Computed values

## subsurface interstitial N under the Ru(10-10) surface, the most weakly bound atom of an adsorbed layer of 10.1 N atoms/nm² (7 per cell), with the others left on the surface, most stable site up to 2.15 Å deep
rev-vdW-DF2 results
remark: metastable, as a structure with another adatom moved lies lower
lowest of three vibrational eigenfrequencies with only the N atom free to move: 453 cm-1
median of the three nitrogen vibration frequencies in the rigid-lattice approximation: 499 cm-1
N local vibrational mode (LVM) frequency, highest of three, host frozen: 642 cm-1